{"formula": "ordered Al₀.₅Ga₀.₅Sb", "sg": "P4̄m2", "xc": "hybrid DFT (HSE06)", "remark": "doubtful: it includes the strain energy of another functional's geometry", "AlSb–GaSb mixing energy (F4̄3m endmembers as reference) [meV/atom]": 1.474}